Calculated properties

r2SCAN gives YMn3Ge2 (space group P63/mmc, #194) a total magnetic moment per atom of 0.5 μ_B/atom.

r2SCAN predicts that CuSc2B4O10 (space group P21/c, #14) has an enthalpy of formation of -2.8 eV atom⁻¹.